r²SCAN + spin-orbit coupling gives hole transport in AsNa3 (P63/mmc) (remark: The undoped crystal's own electrons and holes change the coefficient by 10 μV/K or more up to 10¹⁸ per cm³ at 600 K and up to 10¹⁹ at 900 K, and the second set's often at heavier doping and lower temperature too. Those values, of which some even have their sign reversed, hang on the gap, and on giving electrons and holes the same relaxation time. r2SCAN usually makes a gap too narrow. HSE06 gives these bands a gap of 0.66 eV) a peak τ-scaled power factor σS²/τ at 300 K of 12 ×10¹⁰ W/(m K² s), a peak τ-scaled power factor σS²/τ at 600 K of 33 ×10¹⁰ W/(m K² s) and a peak τ-scaled power factor σS²/τ at 900 K of 52 ×10¹⁰ W/(m K² s).